Simulation summary

Zr$_4$Co$_4$NiPd (space group Pmmn), 2 + 2 superlattice
functional: MGGAC
calculated VBM–CBM gap: 0.0 eV

rock salt cadmium(II) telluride (space group Fm$\bar{3}$m)
functional: PBEsol
remark: doubtful: two programs disagree under PBEsol
extinction coefficient at 589 nm: 0.982
extinction coefficient at 193 nm: 1.747

Ba$_2$CuAgSb$_2$ (space group P$\bar{6}$m2), 1 + 1 superlattice
functional: PBEsol
G$_H$: 28.99 GPa
Hill-averaged Young's modulus: 72.32 GPa
maximum zone-centre vibrational frequency of the computational cell: 171.0 cm⁻¹
Poisson's ratio (Hill): 0.247
aggregate compressional wave velocity V$_P$: 3.641 km/s
transverse wave speed c$_T$ in a polycrystalline solid: 2.110 km/s

AgCd5 (space group P4/mmm)
functional: r2SCAN
unit cell dimension a: 3.080 angstrom
c-axis lattice parameter: 13.16 angstrom
density: 8.909 g cm⁻³
average nearest-neighbor distance: 3.026 angstrom
average distance between Ag and its 12 nearest neighbours: 3.009 angstrom